Q: What does rev-vdW-DF2 give for YNbO4 (space group P21) (-1% biaxial strain in the (001) plane)?
A: The direction-averaged hole mass mh (harmonic mean) is 1.706 m_0.

Task: estimate the rev-vdW-DF2 result for WMoSe3Te (space group P3m1, no. 156).
Answer: volume 22 A^3/atom

Task: estimate the Stillinger-Weber (force field) result for Zn2STe (space group P3m1) (-0.75% biaxial strain in the (11-20) plane).
Answer: E_strained − E_unstrained 1.249 meV per atom and average in-plane normal stress (+ tensile, − compressive) -1.100 GPa

Task: estimate the DFT (PBE) result for the aluminum indium gallium oxide AlIn2GaO6 (space group R3, no. 146).
Answer: volume 11 A^3/atom

Q: What does GFN1-xTB (tight binding) give for SiSn (space group Imm2, no. 44) (under biaxial strain of -1.2% in the (001) plane)?
A: The volume is 27 A^3/atom.

Task: estimate the DFT (r2SCAN) result for BaSrHfSnO6 (space group P4/nmm, no. 129).
Answer: me* 0.33 m_0

Q: What does DFT (PBEsol) give for the zinc rhodium phosphide ZnRhP2 (space group R3m, no. 160)?
A: The density of states N(E) averaged over approximately EF ± 0.2 eV is 0.429 states/eV per atom and the mean carrier speed at the Fermi energy is 6.065 10⁵ m/s.

Task: estimate the DFT (PBE) result for the sodium yttrium zirconium oxide NaYZr2O6 (space group Amm2, no. 38) (input geometry with Cm symmetry).
Answer: formation energy per atom -3.1 eV per atom

Task: estimate the DFT (r2SCAN) result for Zn7S4Se3 (space group R3m).
Answer: me* 0.17 m_0

Task: estimate the DFT (r2SCAN) result for scheelite thorium germanate (under biaxial strain of -1.5% in the (001) plane).
Answer: direction-averaged hole mass mh (harmonic mean) 1.585 m_0, E_strained − E_unstrained 5.766 meV per atom and average in-plane normal stress (+ tensile, − compressive) -4.870 GPa

Q: What does rSCAN give for the cesium potassium lithium chloride Cs2KLiCl4 (space group P4mm, no. 99)?
A: The me* is 0.55 m_0.

Q: What does PBE+D3(BJ) give for AuBr (space group P42/ncm) (+1.2% biaxial strain in the (001) plane) (remark: without LO-TO splitting)?
A: The highest-frequency Γ mode without LO–TO splitting is 241 cm⁻¹.